With AM05, we obtain for Ni₂RhAl₅ in Imm2, no. 44 a density of states within about 0.2 eV of the Fermi level of 0.315 states/eV per atom.
Calculations on TiWMoCo in Imm2 (+0.5% uniaxial strain along [010]) with DFT-PBEsol yield a density of states within about 0.2 eV of the Fermi level of 1.019 states/eV per atom, a mean Fermi velocity of 3.177 10⁵ m/s, a spin polarisation near the Fermi level of 6.43 %, a largest spin moment on one atom of 0.917 μB, an energy relative to the unstrained cell of 0.123 meV/atom and a uniaxial stress, positive in tension of 1.011 GPa.
Calculations on CoAsS in Pmn2₁, no. 31 with DFT-PBEsol yield a density of states within about 0.2 eV of the Fermi level of 0.096 states/eV per atom.
Calculations on TiPt₂Al₅ in I4/mmm, no. 139 (under uniaxial strain of -1.2% in the [100] direction) with DFT-PBEsol yield a density of states within about 0.2 eV of the Fermi level of 0.305 states/eV per atom, an energy relative to the unstrained cell of 1.187 meV/atom and a uniaxial stress, positive in tension of -2.178 GPa.
With DFT (r2SCAN), we obtain for TiRuPt2Si5 in P3m1 (-1.5% uniaxial strain along [0001]) a density of states within about 0.2 eV of the Fermi level of 0.335 states/eV per atom, an energy relative to the unstrained cell of 2.057 meV/atom and a uniaxial stress, positive in tension of -2.482 GPa.
With DFT-PBEsol, we obtain for La₃Ag₃Si₂Ge in P6̄2m, no. 189 (constrained to the Gd₃Ag₃Si₂Ge lattice) a density of states within about 0.2 eV of the Fermi level of 0.222 states/eV per atom, a shear modulus (Hill average) of 45.80 GPa, a Young's modulus (Hill average) of 122.2 GPa, an elastic constant C11 of 152.9 GPa, an elastic constant C12 of 86.75 GPa and an elastic constant C13 of 116.4 GPa.
With hybrid DFT (HSE06), we obtain for BaMg2Au2 in I4/mmm (+1.5% uniaxial strain along [001]) a density of states within about 0.2 eV of the Fermi level of 0.365 states/eV per atom.
Calculations on Ti₄Mo₃ in C2/m, no. 12 with DFT (r2SCAN) yield a density of states within about 0.2 eV of the Fermi level of 1.226 states/eV per atom.
Calculations on Hf₃Cu in Pm3̄m, no. 221 with optB88-vdW (remark: doubtful) yield a density of states within about 0.2 eV of the Fermi level of 1.303 states/eV per atom and a mean Fermi velocity of 2.580 10⁵ m/s.
Calculations on Sc₄NiZnAlGa in R3m, no. 160 with rev-vdW-DF2 yield a density of states within about 0.2 eV of the Fermi level of 0.657 states/eV per atom.
Calculations on TiRuCu in I4mm, no. 107 with r²SCAN+SOC yield a density of states within about 0.2 eV of the Fermi level of 0.852 states/eV per atom.
Calculations on Ta₄Ir₃ in P6/mmm, no. 191 (constrained to the Ta₄Co₃ lattice) with hybrid DFT (HSE06) yield a density of states within about 0.2 eV of the Fermi level of 0.456 states/eV per atom.
With DFT-PBEsol, we obtain for Zr₂Pt₂GaAl in P6̄m2, no. 187 (shear strain of +4.5% between the [11̄00] and [0001] directions) a density of states within about 0.2 eV of the Fermi level of 0.540 states/eV per atom, an energy relative to the unstrained cell of 4.158 meV/atom and a shear stress of 1.903 GPa.
With HISS, we obtain for Mn₂Au₄Ni₃ in C2/m, no. 12 a density of states within about 0.2 eV of the Fermi level of 0.233 states/eV per atom, a spin polarisation near the Fermi level of -9.38 % and a largest spin moment on one atom of 4.423 μB.
With r²SCAN+rVV10+SOC, we obtain for NbW₂S₃Te₂Se in Cm, no. 8 a density of states within about 0.2 eV of the Fermi level of 0.321 states/eV per atom.
Calculations on Sc₄SbTe₄ in I4/m, no. 87 (constrained to the Sc₄AsTe₄ lattice) with MVS yield a density of states within about 0.2 eV of the Fermi level of 0.326 states/eV per atom.